Calculated properties

The reaction Ru(tmm)(CO)3 → Ru(tmm)(CO)3* (between the inhibitors; Ru(tmm)(CO)3 = tricarbonyl(trimethylenemethane)ruthenium) at a full inhibitor layer of (dimethylamino)dimethyl(octyl)silane (bound by SiMe2(nOct)(NMe2) → SiC12H28N* + ½ H2; 1.9 per nm²) on bare (0001) face of ruthenium (1.57 nm² supercell) was studied in rev-vdW-DF2//r2SCAN+rVV10 (remark: not checked against measurements; the top may be a constrained point on the way into the layer), where its ΔE‡ relative to the separated reactants equals -0.16 eV and its energy barrier with respect to the adsorbed state equals 0.68 eV.
Within rev-vdW-DF2//r2SCAN+rVV10, the reaction CoCp(CO)2 → Co(C5H5)(CO)* + CO* (CoCp(CO)2 = dicarbonyl(cyclopentadienyl)cobalt) at a full inhibitor layer of aniline (bound by aniline → C6H6N* + ½ H2; 5.4 per nm²), less one molecule per cell, on bare Cu(111) (1.48 nm² cell) (remark: not checked against measurements; the top may be a constrained point on the way into the layer) is found to have a ΔE‡ relative to the separated reactants of 2.39 eV and an inhibitor-induced shift in transition-state energy (inhibited minus uninhibited surface, each at its best site) of 2.99 eV.
Within r2SCAN+rVV10, tricarbonyl(trimethylenemethane)ruthenium adsorbed on pristine amorphous HfO2 (1.19 nm² supercell) (remark: one patch of a glass that a learned potential made; the adsorbed molecule has a nearly broken bond) is found to have a shortest adsorbate–surface C–Hf distance (C of the adsorbate, Hf of the surface) of 2.41 Å, a shortest adsorbate–surface Ru–O distance (Ru of the adsorbate, O of the surface) of 2.11 Å, a shortest adsorbate–surface O–Hf distance (O of the adsorbate, Hf of the surface) of 2.40 Å, a relative lengthening of the molecule's most elongated Ru-C bond upon adsorption of 69 % and an adsorbate net charge from Bader analysis of -0.01 e.
Within transition-state theory on r2SCAN+rVV10 (no better than guessing on published processes), the initial uptake of RuO4 with no inhibitor on bare Ru(0001) versus GaN(0001), with OH on three in four of the top Ga atoms and H2O on the rest (precursor at 10 Pa) (remark: this method missed its lab check on sticking probabilities; first steps on ideal surfaces, not a film's selectivity; the limits are for a further step that takes 1 s or no time; the slab has a lower form; this approach missed its lab check on selectivity; uptake on GaN is rough; uptake on Ru(0001) may be too high) is found to have a lower bound on the orders of magnitude by which uptake is faster on Ru(0001) than on GaN at 150 °C of 11.2, a lower bound on the orders of magnitude by which uptake is faster on Ru(0001) than on GaN at 250 °C of 10.0, a lower bound on the orders of magnitude by which uptake is faster on Ru(0001) than on GaN at 350 °C of 9.1, a maximum log10 ratio of uptake rates, Ru(0001) over GaN, at 150 °C (upper bound) of 21.4, a maximum log10 ratio of uptake rates, Ru(0001) over GaN, at 250 °C (upper bound) of 20.6 and a maximum log10 ratio of uptake rates, Ru(0001) over GaN, at 350 °C (upper bound) of 20.0.